First-principles data

crystal, space group, case, method, remark, highest phonon wavenumber at q = 0 (without LO–TO splitting) [1/cm]
Mg3ZnSe4, R-3m, at 10 GPa, PBEsol, without LO-TO splitting, 368